First-principles data

cubic intermetallic LiAg2Ga(1 1 0) surface (Fm-3m), 4.4 Å thick film / PBE / work function φ: 3.56 eV
cubic Fe(1 1 1) surface (Fm-3m), 9.8 Å thick film / PBEsol (remark: doubtful) / work function φ: 5.34 eV [lab value: Fe (bcc, Im-3m): work function = 4.81 eV (single crystal, (111) face, photoemission)]
orthorhombic ordered Ta0.6Nb0.4C(0 1 0) surface (Immm), 4.4 Å thick film / PBEsol / work function φ: 3.42 eV
InBi (P63/mmc), (11-20) surface, 6.5 Å film / PBE / work function φ: 4.38 eV
monoclinic PdS4Se2Ta2 (Cm), freestanding sheet, 2 monolayers / PBEsol (remark: doubtful) / work function φ: 5.43 eV
monoclinic Nb5S2Se2(0 0 1) surface (C2/m), 20.8 Å thick film / PBEsol / work function φ: 3.57 eV
cubic tantalum carbide Ta2C(0 0 1) surface (Fd-3m), 4.4 Å thick film / optB88-vdW / work function φ: 4.27 eV
CoAu3Cu2Sn6 (P-3m1), (10-10) surface, 3.6 Å film / vdW-DF-cx / work function φ: 4.38 eV
TiGeSi (C2/c), (100) surface, 10.6 Å film / r²SCAN / work function φ: 4.28 eV
Cs (P63/mmc), (0001) surface, 4.4 Å film / PBEsol / work function φ: 2.25 eV [lab value: Cs (Im-3m): work function = 2.1 eV (approximate)]
RuIrZnSn (P4mm), (110) surface, 4.4 Å film / PBE / work function φ: 4.37 eV
Co2GeSi (P21), (001) surface, 9.0 Å film / optB88-vdW / work function φ: 4.74 eV